Simulation summary

[r2SCAN+rVV10] GaPt2Se5F (P-3m1, #164): formation energy = -0.78 eV atom⁻¹
[r²SCAN] OsCr2C (R-3m, #166), nonmagnetic calculation: formation energy = 0.09 eV atom⁻¹
[r2SCAN+rVV10] Hf2O3Se (Pnma, #62): formation energy = -3.21 eV atom⁻¹
[r²SCAN] V2ZnSi3 (C2): formation energy = -0.36 eV atom⁻¹
[LAK] Al3Rb3Si20 (Pm-3n, #223): formation energy = -0.04 eV atom⁻¹
[r²SCAN] Pd2TaGe3 (Pmn2_1, #31): formation energy = -0.19 eV atom⁻¹
[r2SCAN+rVV10] ScTeI7 (P-1, #2): formation energy = -0.71 eV atom⁻¹
[r2SCAN+rVV10] Sn7GaLi (P-43m, #215): formation energy = -0.10 eV atom⁻¹
[r²SCAN] Ir5Ta3Sc2 (P2_1/m, #11): formation energy = -0.82 eV atom⁻¹
[r²SCAN] MgNpRuO6 (Cmm2): formation energy = -2.40 eV atom⁻¹
[r²SCAN] HfK5O3N (Pbca, #61): formation energy = -1.56 eV atom⁻¹
[r2SCAN+rVV10] SnBe2Ag2S5 (C2, #5): formation energy = -0.60 eV atom⁻¹
[r²SCAN] MnN2 (Pa-3), no spin: formation energy = 0.51 eV atom⁻¹
[r2SCANh] Na2Ga2Te3 (R32): formation energy = -0.77 eV atom⁻¹
[r²SCAN] Ir2Ca (P6_3/mmc, #194): formation energy = -0.55 eV atom⁻¹
[r2SCAN+rVV10] AuF4 (P2_1/c, #14): formation energy = -0.99 eV atom⁻¹
[r²SCAN] Al4HfGeSb (Pm, #6), nonmagnetic calculation: formation energy = -0.09 eV atom⁻¹
[r²SCAN] RhPt3O5 (Pnma, #62): formation energy = -0.63 eV atom⁻¹
[r2SCAN+rVV10] NbLi3Te4 (P-43m, #215): formation energy = -0.75 eV atom⁻¹
[r²SCAN] V3Fe8Ni12B6 (Fm-3m): formation energy = -0.23 eV atom⁻¹
[r²SCAN] Sn5Fe3La2 (P4/mnc, #128): formation energy = -0.27 eV atom⁻¹
[r2SCAN+rVV10] Ga2Sn2O3 (P-1): formation energy = -1.48 eV atom⁻¹
[r²SCAN] WSnSr2O6 (P2_1/c, #14): formation energy = -2.51 eV atom⁻¹
[r2SCAN+rVV10] AlPtBiSe4 (P-1, #2): formation energy = -0.50 eV atom⁻¹
[r2SCAN+rVV10] VTi2SiP5 (P3m1, #156): formation energy = -0.71 eV atom⁻¹
[r²SCAN] SrZr2NbN5 (C2/m): formation energy = -1.52 eV atom⁻¹
[r²SCAN] Mo2P (Fm-3m, #225): formation energy = 0.06 eV atom⁻¹
[vdW-DF3-opt2] GeTeSe (P2_1/m, #11): formation energy = -0.10 eV atom⁻¹
[r2SCAN+rVV10] CrTe (P4/nmm, #129): formation energy = -0.16 eV atom⁻¹
[HSE] NbOF (P-1, #2): formation energy = -2.68 eV atom⁻¹
[r2SCAN+rVV10] La2SbO5 (P-1, #2): formation energy = -2.98 eV atom⁻¹
[r²SCAN] PtIr2RuW (C2/m, #12): formation energy = -0.28 eV atom⁻¹